Calculated properties

| Formula | System | Functional | Remark | Nuclear quadrupole coupling constant C_Q of ¹⁷O [MHz] | Quadrupolar asymmetry parameter ηQ |
|---|---|---|---|---|---|
| amorphous InGaZnO4 (cooled at 3 K/ps) | O atom (bonded to 1 In, 1 Ga and 2 Zn; 3.95 Å from the defect) at an O vacancy (charge +2; the missing O was bonded to 2 In, 1 Ga and 1 Zn; nearest metals Zn at 2.0 Å, In at 2.4 Å, Ga at 2.6 Å, In at 2.8 Å and Zn at 3.2 Å) | r2SCAN | such values missed their lab check; a learned potential made the glass | -2.73 | 0.77 |